| formula | symmetry | method | remark | highest Γ-point phonon frequency [cm-1] |
|---|---|---|---|---|
| Ge1 O8 Si2 Sn1 | No. 44 | MACE-MPA-0 (machine-learned potential) | without LO-TO splitting | 872 |